{"formula": "CH3C(C)CHC(CH2)CH3 adsorbed on Ru(0001)", "xc": "optB88-vdW//rev-vdW-DF2", "remark": "the same calculation in rev-vdW-DF2 missed its lab check", "ΔEf [CH₄(g)/H₂(g) reference] [eV]": 4.49}
{"formula": "TaI₂ on N-terminated ε-TaN(10-11)", "xc": "r²SCAN+rVV10//rev-vdW-DF2", "remark": "the same calculation in rev-vdW-DF2 missed its lab check; some starts fell apart, so it may be short-lived", "formation energy (reference species: Ta(s), HI(g), H₂(g)) [eV]": -4.10}
{"formula": "adsorbed CH₃CCHC(CH₃)O on Al-terminated θ-CuAl₂(001)", "xc": "rev-vdW-DF2", "remark": "this method missed its lab check", "E_f [CH₄(g)/H₂O(g)/H₂(g) reference] [eV]": 3.40}
{"formula": "oxygen vacancy near the a-Al₂O₃/a-InGa₃Zn₂O₈ interface", "case": "at a depth of 3.2 Å in amorphous Al₂O₃ from interface 1, 4-fold coordinated by Al, EF = E_VBM of a-InGa₃Zn₂O₈, relative to molecular O₂", "xc": "HSE06 hybrid DFT", "remark": "one site in one model; a lower structure may be missing; not checked against measurements", "defect formation energy in charge state +2 [eV]": -1.51}
{"formula": "W(OH)Cl4 adsorbed on Si-terminated tetragonal WSi2(112)", "xc": "optB88-vdW//rev-vdW-DF2", "remark": "the same calculation in rev-vdW-DF2 missed its lab check; the surface itself rearranges; some starts fell apart, so it may be short-lived", "formation energy referenced to solid W and gas-phase HCl, H₂O and H₂ [eV]": -4.12}
{"formula": "F_O in amorphous In-Ga-Zn-O (In:Ga:Zn = 1:3:2)", "case": "O site originally coordinated by Ga (1.82 Å) and three Zn (1.99, 2.00, 2.02 Å), EF at the CBM, referenced to ½F₂ and ½O₂", "xc": "HSE06 hybrid DFT", "remark": "a learned potential made the glass; not checked against measurements; one site in one model", "formation energy in charge state +1 [eV]": -0.59, "formation energy in charge state -1 [eV]": 0.20}
{"formula": "Cl_i defect in amorphous In-Ga-Zn oxide, cation ratio In:Ga:Zn = 4:2:3", "case": "site average, EF at the conduction-band edge, referenced to ½Cl₂", "xc": "HISS", "remark": "a learned potential made the glass; not checked against measurements", "formation energy in charge state -1 [eV]": -1.28}
{"formula": "adsorbed Al(CH₃)Br on Al/Sc-terminated Al₃Sc(111)", "xc": "RPBE//rev-vdW-DF2", "remark": "the same calculation in rev-vdW-DF2 missed its lab check", "formation energy referenced to solid Al and gas-phase HBr, CH₄ and H₂ [eV]": -1.15}